First-principles data

the (11-20) hexagonal ScPt2Zn surface (space group P63/mmc, hexagonal) (10.6 Å thin film) was studied in MS-B86bl, where its density of electronic states g(E) within roughly 0.2 eV on either side of the Fermi level equals 0.467 states/eV per atom.

the (110) cubic MnFeAl2 surface (space group Fm-3m, cubic) (4.1 Å thin film) was studied in LDA, where its calculated bandgap energy equals 0.00 eV.

A neutral Se-site vacancy (V(Se)) in orthorhombic Ag3SeF2 (space group Immm, orthorhombic) (supercell size: 30 atoms, reference: pure elements) was studied in PBEsol, where its formation energy E_f equals 0.68 eV.

orthorhombic W2VReS8 (space group Imm2, orthorhombic) was studied in r2SCAN+D3(BJ), where its ΔEf equals -0.99 eV/atom.